Formula & Symmetry & Case & Functional & Formation energy E$_f$ [eV] \\
\hline
ordered Hg$_{0.4}$Cd$_{0.6}$Se$_{0.2}$S$_{0.8}$ & I$\bar{4}$m2 & neutral missing cadmium atom, Cd-rich conditions & r2SCAN+rVV10 & 3.69 \\